DFT results

## Sr2HfPtO6 [No. 225]
HSE06+BSE results
median energy of optical excitations: 7.187 eV

## NbMoCu3Al3 [Pmm2]
DFT-LDA results
DOS near E_F (about ±0.2 eV): 0.573 states/eV per atom

## Ir3Co [No. 139], +1% uniaxial strain along [001]
DFT-LDA results
DOS near E_F (about ±0.2 eV): 1.228 states/eV per atom
mean Fermi velocity ⟨v_F⟩: 4.258 10⁵ m/s
highest spin magnetic moment among all atomic sites: 0.000 μ_B

## PbAt2 [R-3m]
HSE results
calculated E_gap: 2.07 eV

## Ba2SnTe3 [No. 15]
r²SCAN-L results
calculated E_g^dir: 2.001 eV

## Sr4PdAu3 [Pmm2], +0.75% uniaxial strain along [001]
MACE-MPA-0 (machine-learned potential) results
strain energy: 0.213 meV atom⁻¹
longitudinal stress in uniaxial tension (+) or compression (−): 0.304 GPa

## Ag6CdGa [No. 123], on the lattice of Ag6ZnGa
vdW-DF3-opt2 results
calculated E_gap: 0.00 eV

## C13H10N4Te5 [No. 5], +1.5% biaxial strain in the (010) plane
RS-DDH results
calculated E_gap: 2.54 eV

## Al2SiO5 [Pnnm]
GGA-PBEsol results
harmonic mean of the directional hole effective masses: 3.055 mₑ
median energy of optical excitations: 12.54 eV

## C14H12Ag2F6N4S4 [P-1]
rVV10 results
cell volume per atom: 12.7 Å^3/atom

## magnesium dicarbide [No. 136]
PET-OMAD-S (machine-learned potential) results
cell volume per atom: 12.6 Å^3/atom

## In4P2NSb [Pmm2]
r²SCAN results
cell volume per atom: 24.7 Å^3/atom